Formula & Space group & System & Theory & Remark & Result \\
\hline
MoPd2 & Cmcm, #63 & - & r²SCAN+rVV10 & - & density of states N(E) averaged over approximately EF ± 0.2 eV 0.529 states/eV per atom \\
Zr2Pt2GaBi & I-42d, #122 & - & HSE06 & - & calculated minimum vertical band gap 1.259 eV; hole conductivity effective mass (directional harmonic mean) 0.441 m0 \\
Mg3Zn4S7 & Cm, #8 & neutral Zn-site vacancy (VZn) (site 2 of 4), supercell size: 42 atoms, reference: pure elements & r2SCAN & - & E_form 4.93 eV \\
Mo4SSe4Te3 & Cm, #8 & neutral antisite S on the Mo sublattice (SMo) (next to 2 Se and 4 Te), 24-site supercell & HSE06 & - & calculated E_LUMO − E_HOMO 0.000 eV \\
Mn2Fe5Ni7 & P4/mmm, #123 & - & AM05 & - & density of states N(E) averaged over approximately EF ± 0.4 eV 1.029 states/eV per atom; spin polarization around the Fermi energy 1.66 %; highest spin moment of any atom 2.572 μB \\
BaMn2PAs (1 0 0) & I4mm, #107 & 7.6 Å thin film & HSE06 & - & density of states N(E) averaged over approximately EF ± 0.2 eV 0.340 states/eV per atom; spin polarization around the Fermi energy 24.63 %; highest spin moment of any atom 3.681 μB \\
Ca10LiIn & P-1 & - & PBEsol & - & heat of formation -0.07 eV atom⁻¹ \\
AgP2VS6 & - & Zn substituting for P in a sheet, 1 in 4 & r2SCAN & not the ground state; doubtful: the reference from which the result counts may be unsound & ΔE_sub 1.37 eV \\